rhombohedral Mg$_5$PbSSe$_5$ in #146
functional: r2SCAN
direction-averaged hole mass m$_h$ (harmonic mean): 1.384 m_e

monoclinic InZr$_4$SnN$_4$ in #8
functional: revTPSS
electronic density of states near the Fermi level (within about 0.2 eV): 0.326 states/eV per atom

cubic Nb$_2$TaMo in #225
functional: PBEsol
crystal density: 11.39 g/cm^3
mean nearest-neighbour (NN) spacing: 2.798 Å
lattice constant a: 6.462 Å
mean distance d$_{avg}$ of the 8 nearest atoms from the Ta site: 2.798 Å

hexagonal ordered Zr$_3$Ge$_{0.5}$Si$_{0.5}$ in #187
functional: r2SCAN
electronic density of states near the Fermi level (within about 0.2 eV): 0.673 states/eV per atom